| compound | space group | functional | result | experimental value |
|---|---|---|---|---|
| cubic Y2PtTl | Fm-3m | r2SCAN | atomic volume 23.9 A^3/atom | - |
| tetragonal Sr2GeTcO6 | P4/mcc | r2SCAN+rVV10 | atomic volume 11.6 A^3/atom | - |
| KNbO3 | Amm2 | an optimally tuned hybrid with spin-orbit coupling | theoretical band gap 3.90 eV | - |
| monoclinic BaYFe4O7 | C2 | r2SCAN+U | atomic volume 13.8 A^3/atom | - |
| orthorhombic NaEuTiO4 | Cmcm | r2SCAN | magnetization M 0.86 μB per atom | - |
| monoclinic Mg3ZnS4 | P2/m | r2SCANh | theoretical band gap 3.65 eV | - |
| orthorhombic V2O3 | Ibca | r2SCAN | ΔHf -2.63 eV atom⁻¹ | V2O3 (R-3c): formation enthalpy = -296 kcal/mol (298 K) |
| SmAg3In2 | R3m | r2SCAN | atomic volume 21.9 A^3/atom | - |